Calculated properties

[revPBE+D3(BJ)] CaBi2 (Cmcm), (001) surface, 6.8 Å film (remark: doubtful: it includes the strain energy of another functional's geometry): surface energy σ = 1.0 J m⁻²
[PBE+D3(BJ)] ordered InSe₀.₅S₀.₅ (P3m1, #156), two-dimensional crystal, 3-layer: mean nearest-neighbour distance = 2.599 Å, thickness excluding van der Waals radii = 21.73 Å, average layer spacing d_avg = 8.272 Å